Simulation summary

| compound | symmetry | system | method | remark | result |
|---|---|---|---|---|---|
| bare amorphous Al2O3 | - | surface Al atom (bonded to 4 O; 2.4 Å below the adsorbate-free surface's top heavy atom) beside reacted ZnEt2 (split into C2H5Zn (on O) and C2H5 (on Al)), coverage 0.90 per nm² | r²SCAN on r²SCAN+rVV10 geometries | one small patch, and a learned potential made the glass; other products may be lower | Bader charge of Al (ground state) 2.48 e; Bader charge of Al (with the core hole, counting its charge) 2.93 e |
| α-quartz germanium oxide | #152 | aluminum-for-germanium substitution paired with a hydrogen interstitial, charge 0, atom: Al with 4 O at 1.71 to 1.89 Å, part of the defect | DFT-r2SCAN | - | Bader charge of Al (ground state) 2.50 e |
| monoclinic HfO2(001) between Ti3AlC(001) electrodes | - | added Al atom (bonded to 1 O at 1.82 Å, 1 C at 2.07 Å and 2 Al at 2.74 to 2.78 Å; in the electrode's outer plane) at Al on Ti's site (in the electrode's outer plane) in a stack | DFT-r2SCAN | one small model of the interface; the stack's own moments are left out | Bader charge of Al (ground state) 1.52 e |
| monoclinic ZrO2(010) between TiN(001) electrodes | - | added Al atom (bonded to 5 O at 1.82 to 2.10 Å and 1 N at 2.32 Å; 2.4 Å into the monoclinic ZrO2(010) from the electrode's outer plane) at Al on Zr's site (2.4 Å into the monoclinic ZrO2(010) from the electrode's outer plane) in a stack | DFT-r2SCAN | one small model of the interface; the stack has a lower, rebuilt form; includes a wider rearrangement of the stack; the stack's own moments are left out | Bader charge of Al (ground state) 2.60 e; gain of electrons on the atom with a core hole (in the bands within about 1 eV of the Fermi level) 0.03 |